DFT results

A Be$_\text{Ta}$ center in Ta$_{2}$N (tantalum heminitride) (space group P$\bar{3}$1m) (element-rich limits at μ$_{i}$ = μ$_{i}$(pure element) or where a vacancy formation energy reaches zero, other compounds neglected) was studied in r2SCAN (remark: not checked against measurements), where its dissolution energy of Be from bulk Be (Ta-rich) equals 2.30 eV and its dissolution energy of Be from bulk Be (N-rich) equals 0.75 eV.
a single interstitial Zn atom in a-Ta$_{75}$Si$_{25}$ (optimized from starting points in the largest free-volume pockets, avg. over sites) was studied in r2SCAN (remark: not checked against measurements; a learned potential made the glass), where its E$_{sol}$ (ref. bulk Zn) equals 1.21 eV.